Calculated properties

formula; space group; system; method; remark; result
AlAu₃; P6̄m2, #187; -; r2SCAN; -; "resistivity–mean free path product in the basal plane 15.56 10⁻¹⁶ Ω m²; bulk resistivity × MFP, c direction 15.70 10⁻¹⁶ Ω m²"
AgPt₂Ta; I4/mmm, #139; using the HfPt₂Ag cell parameters; BEEF-vdW; -; "resistivity–mean free path product in the basal plane 25.86 10⁻¹⁶ Ω m²; bulk resistivity × MFP, c direction 21.84 10⁻¹⁶ Ω m²"
tantalum; Im3̄m, #229; biaxially strained by -0.5% in the (111) plane; optB86b-vdW; -; "resistivity–mean free path product in the basal plane 4.181 10⁻¹⁶ Ω m²; bulk resistivity × MFP, c direction 4.149 10⁻¹⁶ Ω m²; E(ε) − E(0) 0.800 meV atom⁻¹; avg. in-plane stress (+ = tension) -1.422 GPa"
ScLuCS; R3m, #160; -; PBEsol; -; "resistivity–mean free path product in the basal plane 77.13 10⁻¹⁶ Ω m²; bulk resistivity × MFP, c direction 99.74 10⁻¹⁶ Ω m²; Voigt-Reuss-Hill Poisson ratio ν_VRH 0.201; polycrystalline longitudinal sound velocity 5.978 km/s; transverse acoustic velocity vT in polycrystalline form 3.659 km/s; elastic Debye temperature θD 479.8 K"
Cu₂CaSi; R3̄m, #166; -; r2SCAN; -; "resistivity–mean free path product in the basal plane 11.44 10⁻¹⁶ Ω m²; bulk resistivity × MFP, c direction 29.99 10⁻¹⁶ Ω m²"
LiAgSrSi₂; I4̄m2, #119; -; PBEsol; -; "resistivity–mean free path product in the basal plane 17.59 10⁻¹⁶ Ω m²; bulk resistivity × MFP, c direction 12.91 10⁻¹⁶ Ω m²; Voigt-Reuss-Hill Poisson ratio ν_VRH 0.217; polycrystalline longitudinal sound velocity 5.202 km/s; transverse acoustic velocity vT in polycrystalline form 3.128 km/s; elastic Debye temperature θD 383.4 K"
IrV; I4₁/amd, #141; using the TaIr cell parameters; PBEsol; -; "resistivity–mean free path product in the basal plane 9.474 10⁻¹⁶ Ω m²; bulk resistivity × MFP, c direction 8.010 10⁻¹⁶ Ω m²"
Y₂PTe; R3̄m, #166; -; r2SCAN; -; "resistivity–mean free path product in the basal plane 16.49 10⁻¹⁶ Ω m²; bulk resistivity × MFP, c direction 44.59 10⁻¹⁶ Ω m²"
Rh₂MgCaGe₂; P3̄m1, #164; -; PBEsol; -; "resistivity–mean free path product in the basal plane 10.80 10⁻¹⁶ Ω m²; bulk resistivity × MFP, c direction 19.40 10⁻¹⁶ Ω m²; Voigt-Reuss-Hill Poisson ratio ν_VRH 0.267; polycrystalline longitudinal sound velocity 4.744 km/s; transverse acoustic velocity vT in polycrystalline form 2.675 km/s; elastic Debye temperature θD 339.3 K"
ZnCdZrSc; P4mm, #99; -; r2SCAN; -; "resistivity–mean free path product in the basal plane 16.82 10⁻¹⁶ Ω m²; bulk resistivity × MFP, c direction 22.18 10⁻¹⁶ Ω m²"
AlCuPd₂; P4/mmm, #123; -; r2SCAN; -; "resistivity–mean free path product in the basal plane 21.82 10⁻¹⁶ Ω m²; bulk resistivity × MFP, c direction 12.39 10⁻¹⁶ Ω m²"
ScZr2Zn; I-4m2; -; r2SCAN; -; "resistivity–mean free path product in the basal plane 14.31 10⁻¹⁶ Ω m²; bulk resistivity × MFP, c direction 12.63 10⁻¹⁶ Ω m²"
TaCuAl; I4mm; -; r2SCAN; -; "resistivity–mean free path product in the basal plane 9.517 10⁻¹⁶ Ω m²; bulk resistivity × MFP, c direction 38.68 10⁻¹⁶ Ω m²"
AgPt₂LaSi₂; P3̄m1, #164; -; PBEsol; -; "resistivity–mean free path product in the basal plane 8.956 10⁻¹⁶ Ω m²; bulk resistivity × MFP, c direction 21.70 10⁻¹⁶ Ω m²; Voigt-Reuss-Hill Poisson ratio ν_VRH 0.360; polycrystalline longitudinal sound velocity 4.278 km/s; transverse acoustic velocity vT in polycrystalline form 2.000 km/s; elastic Debye temperature θD 254.8 K"
AlTiMg₂; P4/mmm, #123; -; r2SCAN; -; "resistivity–mean free path product in the basal plane 14.10 10⁻¹⁶ Ω m²; bulk resistivity × MFP, c direction 22.14 10⁻¹⁶ Ω m²"
CuNbAl2; P4/mmm; -; r2SCAN; -; "resistivity–mean free path product in the basal plane 17.91 10⁻¹⁶ Ω m²; bulk resistivity × MFP, c direction 15.74 10⁻¹⁶ Ω m²"
CuNi₂Ti; P4/mmm, #123; -; r2SCAN; -; "resistivity–mean free path product in the basal plane 10.59 10⁻¹⁶ Ω m²; bulk resistivity × MFP, c direction 33.91 10⁻¹⁶ Ω m²"
Ga₃Ru₂Sr; P6/mmm, #191; -; r2SCAN; doubtful: two programs disagree under PBEsol; resistivity–mean free path product in the basal plane 26.88 10⁻¹⁶ Ω m²
silver; Fm3̄m, #225; -0.8% [111] uniaxial strain; v2-sregTM; -; "resistivity–mean free path product in the basal plane 8.604 10⁻¹⁶ Ω m²; bulk resistivity × MFP, c direction 8.488 10⁻¹⁶ Ω m²"
body-centered cubic molybdenum; -; biaxially strained by +1.6% in the (111) plane; PBEsol; -; "resistivity–mean free path product in the basal plane 5.987 10⁻¹⁶ Ω m²; bulk resistivity × MFP, c direction 6.040 10⁻¹⁶ Ω m²; avg. in-plane stress (+ = tension) 6.809 GPa"
CaPd2SiAs; I4mm; -; PBEsol; -; "resistivity–mean free path product in the basal plane 17.80 10⁻¹⁶ Ω m²; bulk resistivity × MFP, c direction 9.693 10⁻¹⁶ Ω m²; Voigt-Reuss-Hill Poisson ratio ν_VRH 0.348; polycrystalline longitudinal sound velocity 4.892 km/s; transverse acoustic velocity vT in polycrystalline form 2.360 km/s; elastic Debye temperature θD 303.6 K"
Sc₂SbS; R3m, #160; -; r2SCAN; -; "resistivity–mean free path product in the basal plane 15.67 10⁻¹⁶ Ω m²; bulk resistivity × MFP, c direction 37.20 10⁻¹⁶ Ω m²"
NbAl; P4/nmm; -; r2SCAN; -; "resistivity–mean free path product in the basal plane 9.358 10⁻¹⁶ Ω m²; bulk resistivity × MFP, c direction 12.66 10⁻¹⁶ Ω m²"
Nb4VRu; P4/mmm; -; PBEsol; -; "resistivity–mean free path product in the basal plane 6.284 10⁻¹⁶ Ω m²; bulk resistivity × MFP, c direction 12.17 10⁻¹⁶ Ω m²; Voigt-Reuss-Hill Poisson ratio ν_VRH 0.383; polycrystalline longitudinal sound velocity 5.572 km/s; transverse acoustic velocity vT in polycrystalline form 2.424 km/s; elastic Debye temperature θD 323.0 K"